| Crystal | Space group | System | Theory | Remark | Result |
|---|---|---|---|---|---|
| bare W(110) | - | surface W atom (bonded to H and 10 W, and to N of the adsorbate; 0.1 Å above the adsorbate-free surface's top heavy atom) beside the adsorbed product of the step N2H4 → NHNH2* + H* (N2H4 dissociates at a bond to H), coverage 0.88 per nm² | r²SCAN ΔSCF on r²SCAN+rVV10 geometries | its lab check passed, but had no case like this; the product may have lower forms | core-level W 4f7/2 binding energy (from the Fermi level, calibrated to one measured line) 31.35 eV; core-level W 4f7/2 binding-energy shift (relative to the substrate's own line) -0.04 eV; initial-state part of the W 4f7/2 shift (relative to the substrate's own line) 0.09 eV; final-state (screening) part of the W 4f7/2 shift (relative to the substrate's own line) -0.13 eV |
| gallium monophosphide (GaP) | - | Ga-site Mg next to the P vacancy (Mg<sub>Ga</sub>–V<sub>P</sub>), charge -3, spin 1/2, about Cs symmetry, nucleus: P with 4 Ga at 2.35 to 2.45 Å, 2.45 Å from the atom with the most spin, mean of 2 alike | r²SCAN on HSE06 geometries | the isotropic part lacks core polarization | isotropic ³¹P hyperfine coupling a 22.9 MHz; axial ³¹P hyperfine coupling b (A∥ = a + 2b) 3.23 MHz |
| amorphous oxide with a metal composition of In:Ga:Zn = 1:1:2 | - | O atom (neighbours Zn at 1.97 Å (which has 4 O), Zn at 2.03 Å (4 O), In at 2.08 Å (5 O), In at 2.15 Å (5 O)), quenched, defect-free, sample ID 8 | r²SCAN ΔSCF | not checked against measurements; a learned potential made the glass | core-level O 1s binding-energy shift (relative to its element's mean in the defect-free film) -0.01 eV |
| O interstitial near the amorphous HfO<sub>2</sub>/amorphous InGaZn<sub>4</sub>O<sub>7</sub> interface | - | interface 2, 0.3 Å deep in a-HfO<sub>2</sub>, charge +2 bonded to 1 O, charge -2 bonded to 1 Hf + 1 In + 1 Zn | HSE06 | one site in one model; the defect moves or rebonds away from this site | net spin moment (charge state 0) 0.00 μB; length of the O atom's shortest bond, to Zn (charge state 0) 2.025 Å; intrinsic atomic orbital (IAO) charge of the O atom (charge state 0) -0.96 e |
| reactant complex of the gas-phase protolysis TiCpCl3 + N2H4 → Ti(NH2NH)CpCl2 + HCl | - | singlet state | ωB97X-D3(BJ) | - | Ti-Cl distance (bond that the reaction breaks) 2.44 Å; Ti-Cl Mayer bond order (bond that the reaction breaks) 0.82; H-N distance (bond that the reaction breaks) 1.01 Å; H-N Mayer bond order (bond that the reaction breaks) 0.92; Ti-N distance (bond that the reaction forms) 2.14 Å; Ti-N Mayer bond order (bond that the reaction forms) 1.02 |
| pristine monoclinic HfO<sub>2</sub>(001) | - | surface Hf atom (bonded to 4 O, and to N of the adsorbate; 0.6 Å below the adsorbate-free surface's top heavy atom) beside intact adsorbed SiMe3(NMe2), at a coverage of 0.95/nm² | r²SCAN+rVV10 | the surface is metastable, as it has a lower form; a bond of the surface opens | shortest bond length Hf-O 1.98 Å; longest bond length Hf-O 2.09 Å; bond length Hf-N (to the adsorbate) 2.36 Å |
| interstitial O at the Σ75 (3 -4 0)/(2 -11 10) 52.2° asymmetric grain boundary in CsCl-type NiAl | - | MLFF-screened site, rank 2 out of 141 counting from the most stable, areal solute concentration 0.81 atoms/nm² | PBEsol | not checked against measurements; counted from an added atom in the bulk, though it's lower there on a host's site; may depend on the cell's size | segregation energy from an interstitial site in bulk NiAl (negative if bound) -1.79 eV |
| (101)-oriented α-cristobalite SiO<sub>2</sub> with a single-silanol surface concentration of 4.9 × 10¹⁴ cm⁻² | - | C atom (in C8H17FeN2; bonded to 3 H and C; C-C 1.53 Å; one of 4 alike) of the adsorbed product of the step O-H* + Fe(iPr-amd)2 → O-Fe(iPr-amd)* + HiPr-amd (iPr-amd = N,N'-diisopropylacetamidinato), at a coverage of 0.61/nm² | r²SCAN ΔSCF on r²SCAN+rVV10 geometries | its lab check passed, but had no case like this; the product may have lower forms; less sure, as electrons probably drifted into a level that the hole pulls down | core-level C 1s binding energy (from the vacuum level of the adsorbate-free surface, calibrated to one measured line) 289.94 eV |
| OsAl | Pm-3m | Os-site Zr (Zr<sub>Os</sub>) | RPBE on r²SCAN geometries | not checked against measurements | solution energy (against bulk Zr and bulk Os) 0.16 eV |
| neutral aqueous hydrolysis of GeH<sub>2</sub>(SiH<sub>3</sub>)–SiH<sub>3</sub> (a cluster mimicking SiGe) at the Ge–Si bond | - | adduct-free direct route in pure H₂O, 2 explicit waters in addition to the reactants | PBE0-D3(BJ)/SMD//B3LYP-D4 | this method missed its lab check; ωB97M-V's barriers for Ge and SiGe are far above those from measured etch rates | Gibbs energy barrier at 25 °C (largest rise from the reactants or any minimum reached first) 201.6 kJ/mol; log10 of the Eyring rate per bond in s⁻¹ (25 °C, in pure water) -22.5 |
| aqueous cleavage of the Si-O bond of Si(OH)2-O in the ring Si(OH)2O(SiH2O)3 (a cluster model of SiO2) by two HF | - | 1 M pre-complexed etchant, +3 explicit H2O, associative route | r²SCAN-D4/SMD//B3LYP-D4 | this method missed its lab check | Gibbs energy of the reactant complex relative to the separated reactants (25 °C) 18.3 kJ/mol; Gibbs energy of the first transition state relative to the separated reactants (Si-F forms, 25 °C) 50.4 kJ/mol; Gibbs energy of the first intermediate relative to the separated reactants (adduct, 25 °C) 40.0 kJ/mol; Gibbs energy of the second intermediate relative to the separated reactants (adduct, 25 °C) 17.4 kJ/mol; Gibbs energy of the third transition state relative to the separated reactants (Si-O breaks and 4 H transfers, 25 °C) 42.6 kJ/mol; Gibbs energy of the product complex relative to the separated reactants (25 °C) 8.1 kJ/mol |
| amorphous In-Ga-Zn oxide (In:Ga:Zn = 4:1:1) | - | O atom (bonded to 3 In and 1 Ga; 2.65 Å from the defect) at an O vacancy with one H 2.6 Å away (charge -1; as H on metal; the missing O was bonded to 3 In and 1 Zn; the metals nearest to the vacant site are Ga at 1.7 Å, In at 1.7 Å, In at 2.5 Å, In at 2.9 Å and Zn at 3.2 Å) | r2SCAN | such values missed their lab check; a learned potential made the glass; metals trap two of the electrons, and in HSE06 such forms are almost never as stable as charge +1 | quadrupole coupling C_Q of ¹⁷O 2.52 MHz; field-gradient asymmetry η 0.69 |
| an O vacancy with added NH near the interface of amorphous Al2O3 on amorphous In3GaZn2O8 | - | 0.4 Å into the amorphous In3GaZn2O8 from interface 1 | r2SCAN | one site in one model; shallow levels aren't counted; the passivant doesn't stay bonded at the defect; includes a wider rearrangement of the stack; a more oxidized form may be more stable | stable charge with the Fermi level at the VBM of amorphous In3GaZn2O8 6 e |
| amorphous In-Ga-Zn oxide (In:Ga:Zn = 3:2:1) | - | O atom (bonded to 1 In, 1 Ga and 2 Zn; to 1 Ga and 2 Zn without the defect; 2.80 Å from the defect) at an O vacancy with two H 2.1 and 4.1 Å away (charge +2; as one H on metal and a hydroxyl; the missing O was bonded to 1 In and 2 Ga; the metals nearest to the vacant site are Ga at 2.4 Å, In at 2.5 Å, Ga at 2.6 Å, In at 3.2 Å and In at 3.3 Å) | HSE06 on r²SCAN geometries | such values missed their lab check; a learned potential made the glass | quadrupole coupling C_Q of ¹⁷O -1.48 MHz |
| gas-phase dissociative ionization e⁻ + Co(vtms)(CO)(NO) → Co(CO)(NO)⁺ + SiMe3(vinyl) + 2 e⁻ | - | vtms: vinyltrimethylsilane | r²SCAN-D4//ωB97X-D3(BJ) | not checked against measurements | thermochemical threshold energy at 0 K 9.78 eV |
| pristine (111) facet of Ni | - | ordered monolayer of the phosphonic acid C11H26NO3P (R-PO(OH)2 → RPO3H* + ½ H2, R = 11-aminoundecyl), surface density 3.85 molecules per nm², 1 in each cell | rev-vdW-DF2 | this kind of calculation missed its lab check; such tilts were far too large | tilt of the tails from the surface normal 47 degrees |